With HISS, we obtain for RuRh2In2Ga (I4/mmm, tetragonal) a calculated band gap of 0.00 eV. Calculations on MgHfN2 (R-3m) (at 5 GPa) with SCAN0 yield a calculated band gap of 3.20 eV. With r²SCAN+SOC, we obtain for MgLaCuP2 (P3m1, trigonal) (-2.4% biaxial strain in the (11-20) plane) a calculated band gap of 0.70 eV. Calculations on K2TlBiI4Br2 (P1, triclinic) with HSE06 yield a calculated band gap of 2.70 eV. With HSE06, we obtain for InAl2GaAsSb3 (Pm, monoclinic) a calculated band gap of 0.75 eV. Calculations on LiLuOS (P4/nmm, tetragonal) with PBEsol yield a calculated band gap of 2.74 eV. Calculations on KSrI3 (Cmcm, orthorhombic) (at 4 GPa) with LDA (VWN) yield a calculated band gap of 3.23 eV. Calculations on In2CO (I-42d, tetragonal) with HSE06 yield a calculated band gap of 0.73 eV. Calculations on CsTaOBrCl3 (P1, triclinic) with rVV10 yield a calculated band gap of 2.41 eV. With HSE03, we obtain for ZrNb3C3 (R3m) (at 3 GPa) a calculated band gap of 0.00 eV. With HSE06, we obtain for TiAgCu4 (F-43m) (+3% shear strain between [001] and [110]) a calculated band gap of 0.00 eV. With HSE06, we obtain for MgCdZn3O5 (R3m, rhombohedral) a calculated band gap of 2.01 eV. Calculations on Zn3CoN (P4/mmm) with r²SCAN+rVV10 yield a calculated band gap of 0.00 eV. Calculations on Y3CuZn2Al3 (P-62m, hexagonal) with SCAN yield a calculated band gap of 0.00 eV. With TPSSh, we obtain for CuPF6 (Fm-3m, cubic) a calculated band gap of 2.06 eV. With TASK, we obtain for NaLiGa2Se4 (I-4, tetragonal) a calculated band gap of 3.61 eV. With TM, we obtain for Rh5InAl4 (P4/mmm, tetragonal) a calculated band gap of 0.00 eV. With HSE06, we obtain for MgNaN (Ama2, orthorhombic) a calculated band gap of 0.42 eV. With HSE06, we obtain for RbBiSe2 (R-3m, rhombohedral) a calculated band gap of 1.70 eV. Calculations on Mo4AlSnC2 (P-6m2, hexagonal) (on the lattice of Nb4AlSnC2) with HSE06 yield a calculated band gap of 0.00 eV. With r2SCAN, we obtain for SnSiS2Se2 (C2, monoclinic) a calculated band gap of 2.17 eV. With DD-r²SCANH, we obtain for La4Si3GeO14 (Pm, monoclinic) a calculated band gap of 7.89 eV. With HSE12, we obtain for Ag3SbO4 (P-43n, cubic) (remark: doubtful) a calculated band gap of 1.19 eV. Calculations on Si2GeSn (P3m1, trigonal) with HSE06 (remark: doubtful) yield a calculated band gap of 0.27 eV.